First-principles data

Formula & Space group & Case & Functional & Remark & Result \\
\hline
the reaction CH3C(O)2CHC(CH3)O* → acac* + O* on Co(0001) & - & acac: acetylacetonate & rev-vdW-DF2 & this method missed its lab check & transition-state energy relative to the adsorbed reactant 0.10 eV \\
InGaZnO₄ (amorphous, low density, 5.53 g/cm³) & - & O atom (bonded to 1 In, 1 Ga and 1 Zn; to 1 In, 1 Ga and 2 Zn without the defect; 2.70 Å from the defect) at an O vacancy (charge +2; the missing O was bonded to 3 In and 1 Ga; nearest metals Ga at 2.1 Å, In at 2.4 Å, In at 2.4 Å, In at 2.6 Å and In at 3.1 Å) & r2SCAN & not checked against measurements; a learned potential made the glass; without the cell's charged background, about 0.2 eV higher per unit of positive charge; with the core hole its sign may differ & initial-state O 1s binding energy relative to the average for oxygen in the defect-free film 0.45 eV; O 1s binding energy shift without final-state effects, relative to the same atom in the absence of the defect 0.68 eV \\
SiHCl2 adsorbed on Si-terminated MnP-type RhSi(011) (axes b < a < c) & - & - & RPBE//rev-vdW-DF2 & the same calculation in rev-vdW-DF2 missed its lab check; some starts fell apart, so it may be short-lived & formation energy taking HCl(g), SiH₄(g) and H₂(g) as reference states -2.01 eV \\
MeSH adsorbed on TiN(111), with a full layer of NH in the places of the next N & - & associative (non-dissociative) adsorption at 1.08 nm⁻² & r2SCAN+rVV10 & an idealized termination & min. nonbonded d(H···H), adsorbate-surface 2.04 angstrom; maximum adsorption-induced S–H bond length change 0.007 angstrom; maximum adsorption-induced S–C bond length change 0.002 angstrom; maximum adsorption-induced C–H bond length change 0.002 angstrom \\
reaction [Pt(H₂O)₄]²⁺ + C₆H₄N₃⁻ ⇌ [Pt(C₆H₅N₃)(OH)(H₂O)₂]⁺ + H₂O in aqueous solution & - & ligand, in any protonation state: benzotriazole & r2SCAN-D4/SMD//B3LYP-D4 with no outer waters & the same calculation in ωB97M-V/SMD missed its lab check; the method's mean absolute error on like measurements is 8.8 log units & base-10 logarithm of the binding constant K at 25 °C 28.1 \\
reaction CH3C(CH2)CHC(CH3)CH2O* → dmpd* + O* on Ru(10-11) & - & dmpd: 2,4-dimethylpentadienyl & harmonic transition-state theory on optB88-vdW//rev-vdW-DF2 & the same calculation in rev-vdW-DF2 missed its lab check on barriers & log₁₀ of the forward rate constant k_f (s⁻¹) at 200 °C 7.5; log₁₀ of the forward rate constant k_f (s⁻¹) at 300 °C 8.6; log₁₀ of the forward rate constant k_f (s⁻¹) at 400 °C 9.3; log10 of the reverse rate coefficient in s⁻¹ per surface site at 300 °C, for unit coverages of the reacting species -2.3 \\
the gas-phase protolysis MoF6 + HCl → MoClF5 + HF & - & - & ωB97M-V//ωB97X-D3(BJ) & - & Eckart transmission coefficient for the highest-energy transition state at 100 °C 1.2; Eckart transmission coefficient for the highest-energy transition state at 200 °C 1.1; Eckart transmission coefficient for the highest-energy transition state at 300 °C 1.1; Eckart transmission coefficient for the highest-energy transition state at 400 °C 1.1 \\
monoclinic hafnium dioxide & - & defect pair of N incorporated on the O sublattice and Si incorporated on the Hf sublattice, charge +2, spin 1/2, on the O site with 3 Hf at a mean 2.08 Å, about C1 symmetry, nucleus: N with 1 O at 1.36 Å, 1 Si at 1.82 Å and 1 Hf at 2.22 Å, part of the defect and with the most spin & HSE06 & the sign means little, as η is near 1 & e²Qq/h (¹⁴N) -5.15 MHz; quadrupole asymmetry parameter 0.97 \\
4H-carborundum & - & Sn incorporated on the C sublattice, 4H structure, h site of the C sublattice, charge-neutral defect & PBEsol (partly with r2SCAN force constants) + T-matrix & not checked against measurements; from a small supercell, whose images affect the defect strongly & phonon frequency at the scattering resonance 3.6 THz \\
gaseous ScOCl⁺ & - & doublet, cation of: chlorooxoscandium & ωB97X-D3(BJ) & - & Hirshfeld charge q(Sc) 1.24 e; Hirshfeld charge q(O) -0.17 e; Hirshfeld charge q(Cl) -0.07 e; integrated spin density on the Sc atom (Hirshfeld partitioning) 0.02; integrated spin density on the O atom (Hirshfeld partitioning) 0.94; integrated spin density on the Cl atom (Hirshfeld partitioning) 0.04 \\
wurtzite BeO & P63mc & interstitial P, in the growth that favours it most, with chemical potentials relative to the elements of 0 eV for P & r2SCAN with HSE06 band edges & a lower state may be missing; not checked against measurements & E_f(q = +1, E_F = E_VBM) 7.13 eV; E_f(q = 0, E_F = E_VBM) 11.41 eV; E_f(q = -1, E_F = E_VBM) 17.20 eV; midgap formation energy 11.41 eV \\
gas-phase reaction GeF4 + H2O → GeF3(OH) + HF & - & - & transition-state theory on PBE0-D3(BJ) & not checked against measurements; the barrier from the reactants' complex may be much higher & log10 of the pseudo-first-order rate coefficient (s⁻¹) at 200 °C under 100 Pa of the co-reactant -2.1; log10 of the pseudo-first-order rate coefficient (s⁻¹) at 300 °C under 100 Pa of the co-reactant -1.2; log10 of the pseudo-first-order rate coefficient (s⁻¹) at 400 °C under 100 Pa of the co-reactant -0.5 \\